DFT results

Mo_3 supported on α-cristobalite SiO₂(101) with Si-CH₃ groups at a coverage of 4.9 nm⁻², most stable configuration found, no reaction with the surface by DFT (PBEsol) (remark: the same calculation in r2SCAN+rVV10 missed its lab check; rests on an intact structure that is metastable against reacting with the surface) => Eb = [n E_adatom/slab − E_cluster/slab − (n − 1) E_slab]/n 2.62 eV, energy required to detach a single atom from the cluster onto the bare surface as an isolated adatom 3.17 eV, excess energy per atom relative to the bulk metal 4.38 eV, mean adsorption energy per atom relative to free atoms (positive = exothermic) 2.74 eV
adsorbed tungsten cluster of 2 atoms on single-layer MoTe₂, most stable configuration found, no reaction with the surface by HSE06+D3(BJ)//r²SCAN+rVV10 (remark: the same calculation in r2SCAN+rVV10 missed its lab check; an atom lies within the surface; includes the cost of raising sunken adatoms to the surface; rests on an intact structure that is metastable against reacting with the surface) => Eb = [n E_adatom/slab − E_cluster/slab − (n − 1) E_slab]/n -2.61 eV, energy required to detach a single atom from the cluster onto the bare surface as an isolated adatom -5.21 eV
adsorbed antimony cluster of 3 atoms on single-layer WS₂, most stable configuration found, no reaction with the surface by DFT (PBEsol) (remark: the same calculation in r2SCAN+rVV10 missed its lab check; a much lower form may have been missed) => Eb = [n E_adatom/slab − E_cluster/slab − (n − 1) E_slab]/n 1.96 eV, energy required to detach a single atom from the cluster onto the bare surface as an isolated adatom 2.63 eV, mean adsorption energy per atom relative to free atoms (positive = exothermic) 2.15 eV
5-atom Ag cluster on the bare TaC(100) surface, most stable configuration found, no reaction with the surface by DFT (PBEsol) (remark: the same calculation in r2SCAN+rVV10 missed its lab check) => Eb = [n E_adatom/slab − E_cluster/slab − (n − 1) E_slab]/n 0.63 eV, energy required to detach a single atom from the cluster onto the bare surface as an isolated adatom 0.74 eV, excess energy per atom relative to the bulk metal 0.64 eV, mean adsorption energy per atom relative to free atoms (positive = exothermic) 2.45 eV, ΔE of fission into supported clusters of size 3 and 2 1.26 eV
a 3-atom Ir cluster on Mo(110), lowest form found, unreacted with the surface by RPBE (remark: the same calculation in r2SCAN+rVV10 missed its lab check) => Eb = [n E_adatom/slab − E_cluster/slab − (n − 1) E_slab]/n 0.07 eV, energy required to detach a single atom from the cluster onto the bare surface as an isolated adatom 0.23 eV, excess energy per atom relative to the bulk metal -0.23 eV, mean adsorption energy per atom relative to free atoms (positive = exothermic) 6.75 eV
Ta_4 cluster on the clean distorted cubic TaN(100) surface, most stable configuration found, no reaction with the surface by DFT (PBEsol) (remark: the same calculation in r2SCAN+rVV10 missed its lab check; rests on an intact structure that is metastable against reacting with the surface; a soft, vacancy-free slab, unlike the real crystal) => Eb = [n E_adatom/slab − E_cluster/slab − (n − 1) E_slab]/n 1.75 eV, energy required to detach a single atom from the cluster onto the bare surface as an isolated adatom 3.07 eV, excess energy per atom relative to the bulk metal 1.44 eV, mean adsorption energy per atom relative to free atoms (positive = exothermic) 7.49 eV, ΔE of fission into supported clusters of size 2 and 2 2.79 eV
adsorbed iridium cluster of 4 atoms on single-layer MoS₂, most stable configuration found, no reaction with the surface by HSE06+D3(BJ)//r²SCAN+rVV10 (remark: the same calculation in r2SCAN+rVV10 missed its lab check) => Eb = [n E_adatom/slab − E_cluster/slab − (n − 1) E_slab]/n 1.20 eV, mean adsorption energy per atom relative to free atoms (positive = exothermic) 4.28 eV
6-atom Cu cluster on β-Si3N4(0001) with 6.0 Si-H and 6.0 NH per nm², most stable configuration found, no reaction with the surface by r²SCAN+rVV10 (remark: this method missed its lab check; rests on an intact structure that is metastable against reacting with the surface) => Eb = [n E_adatom/slab − E_cluster/slab − (n − 1) E_slab]/n 1.58 eV, energy required to detach a single atom from the cluster onto the bare surface as an isolated adatom 2.62 eV, excess energy per atom relative to the bulk metal 1.67 eV, mean adsorption energy per atom relative to free atoms (positive = exothermic) 2.47 eV, ΔE of fission into supported clusters of size 4 and 2 2.31 eV, ΔE of fission into supported clusters of size 3 and 3 3.17 eV
a 2-atom Co cluster on bare monoclinic HfO2(-111), lowest form found, unreacted with the surface by rev-vdW-DF2 (remark: the same calculation in r2SCAN+rVV10 missed its lab check; rests on an intact structure that is metastable against reacting with the surface) => Eb = [n E_adatom/slab − E_cluster/slab − (n − 1) E_slab]/n 0.93 eV, energy required to detach a single atom from the cluster onto the bare surface as an isolated adatom 1.85 eV
6-atom tantalum cluster on the (111) surface of iridium, most stable configuration found, no reaction with the surface by DFT (PBEsol) (remark: the same calculation in r2SCAN+rVV10 missed its lab check; a larger cell may hold a lower, longer shape) => Eb = [n E_adatom/slab − E_cluster/slab − (n − 1) E_slab]/n -0.22 eV, energy required to detach a single atom from the cluster onto the bare surface as an isolated adatom -0.02 eV, excess energy per atom relative to the bulk metal 0.34 eV, mean adsorption energy per atom relative to free atoms (positive = exothermic) 8.59 eV, ΔE of fission into supported clusters of size 3 and 3 0.81 eV
a 5-atom Bi cluster on monolayer WSe2, lowest form found, unreacted with the surface by r²SCAN+rVV10 (remark: this method missed its lab check) => Eb = [n E_adatom/slab − E_cluster/slab − (n − 1) E_slab]/n 1.72 eV, energy required to detach a single atom from the cluster onto the bare surface as an isolated adatom 1.25 eV, mean adsorption energy per atom relative to free atoms (positive = exothermic) 2.01 eV, ΔE of fission into supported clusters of size 3 and 2 2.34 eV
4-atom ruthenium cluster on the (111) surface of silver, most stable configuration found, no reaction with the surface by r²SCAN+rVV10 (remark: this method missed its lab check; its magnetic state differs between methods) => Eb = [n E_adatom/slab − E_cluster/slab − (n − 1) E_slab]/n 1.56 eV, energy required to detach a single atom from the cluster onto the bare surface as an isolated adatom 2.35 eV, excess energy per atom relative to the bulk metal 2.43 eV, mean adsorption energy per atom relative to free atoms (positive = exothermic) 4.24 eV, ΔE of fission into supported clusters of size 2 and 2 2.79 eV
a 3-atom W cluster on bare WC(0001), ending in W, lowest form found, unreacted with the surface by RPBE (remark: the same calculation in r2SCAN+rVV10 missed its lab check) => Eb = [n E_adatom/slab − E_cluster/slab − (n − 1) E_slab]/n 0.35 eV, energy required to detach a single atom from the cluster onto the bare surface as an isolated adatom 0.65 eV, excess energy per atom relative to the bulk metal 1.65 eV, mean adsorption energy per atom relative to free atoms (positive = exothermic) 6.00 eV
a 2-atom Cu cluster on fluorinated α-Al2O3(0001), with 15.3 bridging F per nm², lowest form found, unreacted with the surface by DFT (PBEsol) (remark: the same calculation in r2SCAN+rVV10 missed its lab check) => Eb = [n E_adatom/slab − E_cluster/slab − (n − 1) E_slab]/n 1.28 eV, energy required to detach a single atom from the cluster onto the bare surface as an isolated adatom 2.55 eV, excess energy per atom relative to the bulk metal 2.78 eV, mean adsorption energy per atom relative to free atoms (positive = exothermic) 1.30 eV
6-atom Cu nanocluster on a single-layer 1T-HfS₂ nanosheet, most stable configuration found, no reaction with the surface by HSE06+D3(BJ)//r²SCAN+rVV10 (remark: the same calculation in r2SCAN+rVV10 missed its lab check; the program warned about an electronic state) => Eb = [n E_adatom/slab − E_cluster/slab − (n − 1) E_slab]/n -0.05 eV, mean adsorption energy per atom relative to free atoms (positive = exothermic) 2.38 eV, ΔE of fission into supported clusters of size 4 and 2 0.67 eV
3-atom magnesium cluster on the (110) surface of tungsten, most stable configuration found, no reaction with the surface by DFT (PBEsol) (remark: the same calculation in r2SCAN+rVV10 missed its lab check; a much lower form may have been missed) => Eb = [n E_adatom/slab − E_cluster/slab − (n − 1) E_slab]/n 0.05 eV, energy required to detach a single atom from the cluster onto the bare surface as an isolated adatom 0.10 eV, excess energy per atom relative to the bulk metal -0.61 eV, mean adsorption energy per atom relative to free atoms (positive = exothermic) 2.32 eV